r²SCAN+U predicts that Cl6 K2 Mn1 Pd1 in P4/m, tetragonal has a magnetic moment of 0.00 μB/atom.
r²SCAN+U predicts that Ba1 Co1 O6 W1 in P312, trigonal has a calculated least direct gap of 2.09 eV.